| compound | space group | system | theory | calculated band gap E_g [eV] | experiment |
|---|---|---|---|---|---|
| Cr2Mn | #63 | under biaxial strain of -1.6% in the (010) plane | PBEsol+DMFT | 0.0 | - |
| In4BN2Sb3 | #160 | - | hybrid DFT (HSE06) | 0.0 | - |
| ordered MgSe0.75Te0.25 | #8 | - | hybrid DFT (HSE06) | 2.9 | - |
| SrV2O6 | #12 | under biaxial strain of +2.4% in the (010) plane | hybrid DFT (HSE06) | 4.2 | - |
| VWP2 | #44 | - | r²SCAN+D3(BJ)-ATM | 0.0 | - |
| zinc-blende CdTe | F-43m | +1.6% uniaxial strain along [110] | LDA (VWN) | 0.3 | unstrained CdTe (cubic, F-43m): band gap = 1.45 eV |
| Cu2HgSiSe3S | #8 | - | GW (G₀W₀@r²SCAN) | 0.6 | - |
| Nb2O5 | C2/m | -0.8% uniaxial strain along [100] | DD-r²SCANH | 5.1 | unstrained Nb2O5 (U3O8 type): band gap = 3.3 eV |